transition-state theory on r²SCAN+rVV10 run on Si(001)-(2×1) with all other surface sites capped by H, reaction H2S(g) → SH* + H* (dissociative adsorption) at the two atoms of one dimer (bare Si and bare Si), 2.36 nm² simulation cell (remark: this method missed its lab check on barriers) finished: log10 of the number of barrier crossings per second per free site from the gas at 1 Torr, 1000 °C = 4.7